DFT results

formula, method, remark, result
rhombohedral SmSI (0001) on top of cubic AlP (110), r2SCAN+rVV10, -, interface separation energy 0.21 J/m^2; shortest interatomic distance across the interface 3.77 angstrom; interface dipole barrier -0.30 eV
rhombohedral Th3N4 (0001) on top of tetragonal BaCu2O2 (112), r2SCAN+rVV10, -, interface separation energy 1.57 J/m^2; shortest interatomic distance across the interface 1.86 angstrom; interface dipole barrier 0.01 eV
t-ZrO2 (001) on top of tetragonal ZnF2 (100), r2SCAN+rVV10, -, interface separation energy 1.58 J/m^2; shortest interatomic distance across the interface 1.89 angstrom; interface dipole barrier 0.03 eV
hexagonal Nb2AlC (0001) on top of InSe (0001) (P63/mmc), r2SCAN+rVV10, this method failed a lab check: work of separation, interface separation energy 2.10 J/m^2
Mo2C (110) (ζ-Fe2N structure)/W (110) interface, r2SCAN+rVV10, -, work of interfacial separation per unit area 4.66 J/m^2; work of adhesion (lesser of the work of separation and twice the metal surface energy) 4.66 J/m^2; contact angle 79 °; interface spacing 1.98 angstrom
body-centered cubic Ta (110) on top of tetragonal Hf3Ge (110), r2SCAN+rVV10, -, interface separation energy 4.35 J/m^2; shortest interatomic distance across the interface 2.76 angstrom; interfacial contact potential 1.05 eV
rock-salt NiO (100) on top of cubic CaS (100), r2SCAN+rVV10, -, interface separation energy 0.69 J/m^2; shortest interatomic distance across the interface 2.69 angstrom; interface dipole barrier 0.89 eV
cubic LaSe (100) on top of trirutile-type Bi2MgO6 (100), r2SCAN+rVV10, this method failed a lab check: work of separation, interface separation energy 4.32 J/m^2
orthorhombic HfSi2 (001) on top of cubic ScPdSb (110), r2SCAN+rVV10, this method failed a lab check: work of separation, interface separation energy 2.08 J/m^2
cubic RhSi (110) on top of orthorhombic SrSn (010), r2SCAN+rVV10, -, interface separation energy 1.54 J/m^2; shortest interatomic distance across the interface 2.76 angstrom; interfacial contact potential 3.06 eV
Co(0001) on ZrSiO4(100) (zircon structure), r2SCAN+rVV10, this method failed a lab check: a work of adhesion's change between two substrates, work of interfacial separation per unit area 1.03 J/m^2; work of adhesion (lesser of the work of separation and twice the metal surface energy) 1.03 J/m^2; contact angle 127 °
orthorhombic perovskite BaTiO3 (010) on top of antiferroelectric PbZrO3 (001), r2SCAN+rVV10, -, interface separation energy 1.18 J/m^2; shortest interatomic distance across the interface 2.09 angstrom; interface dipole barrier -0.81 eV
P63/mmc CuS(0001) on P63/mmc Ti2AlC(0001), r2SCAN+rVV10, -, interface separation energy 5.57 J/m^2; shortest interatomic distance across the interface 2.31 angstrom; interfacial contact potential -1.26 eV
P-6m2 WC(10-10) on P63/mmc Ho(10-10), r2SCAN+rVV10, -, interface separation energy 3.88 J/m^2; shortest interatomic distance across the interface 2.43 angstrom; interfacial contact potential 1.90 eV
P63/mmc V2AlC(0001) on Pnma CuSbS2(001), r2SCAN+rVV10, this method failed a lab check: work of separation, interface separation energy 3.42 J/m^2
cubic FeSi (110) on top of half-Heusler TaRuSb (110), r2SCAN+rVV10, -, interface separation energy 4.47 J/m^2; shortest interatomic distance across the interface 2.40 angstrom; interface dipole barrier 1.47 eV